{"formula": "Rb2Ni9In2Sn5", "sg": "P-3m1", "xc": "r2SCAN+rVV10", "volumetric mass density [g/cc]": 7.32, "formation energy with respect to competing phases [meV per atom]": 70, "cohesive energy [eV per atom]": 3.97, "D(EF) [per eV per atom]": 0.74}
{"formula": "CuSi2O5", "sg": "C2/m", "xc": "r2SCAN+U+rVV10", "volumetric mass density [g/cc]": 2.88, "formation energy with respect to competing phases [meV per atom]": 67}
{"formula": "Ti2Fe2Os2AlSb", "sg": "P-4m2", "xc": "r²SCAN", "volumetric mass density [g/cc]": 11.02, "formation energy with respect to competing phases [meV per atom]": 143, "cohesive energy [eV per atom]": 5.50}
{"formula": "RbSr3Cu12O16", "sg": "C2/m", "xc": "HSE06", "volumetric mass density [g/cc]": 5.00}
{"formula": "ordered Na0.875Li0.125", "sg": "P4/nmm", "xc": "r²SCAN", "volumetric mass density [g/cc]": 0.98, "formation energy with respect to competing phases [meV per atom]": 6, "cohesive energy [eV per atom]": 1.13, "D(EF) [per eV per atom]": 0.44}
{"formula": "Ca3MgAl8", "sg": "P-4m2", "xc": "r²SCAN", "volumetric mass density [g/cc]": 2.43, "formation energy with respect to competing phases [meV per atom]": 9, "cohesive energy [eV per atom]": 3.32, "D(EF) [per eV per atom]": 0.40}
{"formula": "NiInO3", "sg": "Pnma", "xc": "r²SCAN", "volumetric mass density [g/cc]": 7.32, "formation energy with respect to competing phases [meV per atom]": 48, "cohesive energy [eV per atom]": 4.53, "D(EF) [per eV per atom]": 0.13}
{"formula": "ordered LiSr1.5Ca0.5YMg5N6", "sg": "P3m1", "xc": "r²SCAN", "volumetric mass density [g/cc]": 3.75, "formation energy with respect to competing phases [meV per atom]": 21, "cohesive energy [eV per atom]": 4.11}
{"formula": "Ta6In3C4", "sg": "P-3m1", "xc": "r²SCAN", "volumetric mass density [g/cc]": 12.57, "formation energy with respect to competing phases [meV per atom]": 13, "cohesive energy [eV per atom]": 7.10, "D(EF) [per eV per atom]": 0.23}
{"formula": "Nb2N3", "sg": "Pnma", "xc": "LDA", "volumetric mass density [g/cc]": 7.85, "formation energy with respect to competing phases [meV per atom]": -27, "D(EF) [per eV per atom]": 0.25}
{"formula": "Ni6Hg2Cd2Zn3Al2", "sg": "I4/mmm", "xc": "r²SCAN", "volumetric mass density [g/cc]": 9.51, "formation energy with respect to competing phases [meV per atom]": 37, "cohesive energy [eV per atom]": 3.10, "D(EF) [per eV per atom]": 0.42}
{"formula": "NaSr4Ni6Zn2Si", "sg": "P-3m1", "xc": "r2SCAN+rVV10", "volumetric mass density [g/cc]": 4.58, "formation energy with respect to competing phases [meV per atom]": 20, "cohesive energy [eV per atom]": 3.54, "D(EF) [per eV per atom]": 0.55}
{"formula": "LiTi2N3", "sg": "Immm", "xc": "GGA-PBEsol", "volumetric mass density [g/cc]": 4.39, "formation energy with respect to competing phases [meV per atom]": -1}
{"formula": "Ti2Cd2B3", "sg": "R-3m", "xc": "r2SCAN+rVV10", "volumetric mass density [g/cc]": 6.73, "formation energy with respect to competing phases [meV per atom]": 3, "cohesive energy [eV per atom]": 5.23, "D(EF) [per eV per atom]": 0.20}
{"formula": "rhombohedral BiAlO3", "sg": "R3c", "experimental value": "density 8.201 g/cm³ (perovskite, from unit-cell volume)", "xc": "r2SCAN+rVV10", "volumetric mass density [g/cc]": 8.58, "formation energy with respect to competing phases [meV per atom]": 30, "cohesive energy [eV per atom]": 5.31}
{"formula": "Li2Mo6Se3S3", "sg": "P-3", "xc": "r2SCAN+rVV10", "volumetric mass density [g/cc]": 5.62, "formation energy with respect to competing phases [meV per atom]": 84, "cohesive energy [eV per atom]": 4.78}
{"formula": "Zn2Ge3As2Te", "sg": "P-4m2", "xc": "r2SCAN+rVV10", "volumetric mass density [g/cc]": 5.47, "formation energy with respect to competing phases [meV per atom]": 33, "cohesive energy [eV per atom]": 3.23}
{"formula": "zinc molybdate", "sg": "P2/c", "experimental value": "ZnMoO4 (P-1): density 4.34 g/cm³", "xc": "r2SCAN+rVV10", "volumetric mass density [g/cc]": 5.79, "formation energy with respect to competing phases [meV per atom]": -60, "cohesive energy [eV per atom]": 5.21}
{"formula": "CsLaTa2O7", "sg": "Pmc2_1", "xc": "r²SCAN", "volumetric mass density [g/cc]": 7.17, "formation energy with respect to competing phases [meV per atom]": -2, "cohesive energy [eV per atom]": 6.89}
{"formula": "KCa7YCu7F32", "sg": "P2", "xc": "r2SCAN+U", "volumetric mass density [g/cc]": 3.93, "formation energy with respect to competing phases [meV per atom]": 36}
{"formula": "TlAg8V7F48", "sg": "P2_1/m", "xc": "r²SCAN", "volumetric mass density [g/cc]": 4.13, "formation energy with respect to competing phases [meV per atom]": 22, "cohesive energy [eV per atom]": 3.98, "D(EF) [per eV per atom]": 0.00}
{"formula": "copper monotelluride", "sg": "R3m", "experimental value": "CuTe (Pmmn): cohesive energy 578 kJ/mol (heats of formation); CuTe (vulcanite, Pmmn): density 7.1 g/cm³ (calculated from X-ray cell)", "xc": "r2SCAN+rVV10", "volumetric mass density [g/cc]": 6.66, "formation energy with respect to competing phases [meV per atom]": 65, "cohesive energy [eV per atom]": 3.32, "D(EF) [per eV per atom]": 0.60}
{"formula": "chalcopyrite MgSiP2", "sg": "I-42d", "experimental value": "density 2.29 g/cm³ (chalcopyrite, from lattice constants)", "xc": "r²SCAN", "volumetric mass density [g/cc]": 2.28, "formation energy with respect to competing phases [meV per atom]": -77, "cohesive energy [eV per atom]": 3.81}
{"formula": "Ag2CdSnSe2S2", "sg": "Pc", "xc": "r2SCAN+rVV10", "volumetric mass density [g/cc]": 5.39, "formation energy with respect to competing phases [meV per atom]": 16, "cohesive energy [eV per atom]": 3.25}